First-principles data

LC-ωPBE-D3(BJ)/SMD//B3LYP-D4 with no outer waters and a literature proton hydration energy run on aqueous-phase deprotonation reaction [Al(C2HO4)(H2O)4]²⁺ → [Al(C2O4)(H2O)4]⁺ + H⁺, ligand, in any protonation state: oxalate (remark: the same calculation in ωB97M-V/SMD missed its lab check; the method's mean absolute error on like measurements is 4.1 log units) finished: pKa value at 25 °C = -6.7
ωB97M-V/SMD//B3LYP-D4 run on second intermediate in the aqueous cleavage of the Si-O bond of Si(OSiH3)2(NH2)-OSiH3 (a cluster model of silicon oxynitride) by HF with H3O⁺, 3 further explicit waters, etchant at 1 mol/L, its parts already together, associative path; at this point: adduct finished: Wiberg index of the scissile Si–O bond to the leaving group = 0.53, partial charge on the central Si from IAO population analysis = 1.84 e, q_IAO(leaving O) = -0.96 e, Wiberg bond index (WBI) for the new Si-F bond = 0.51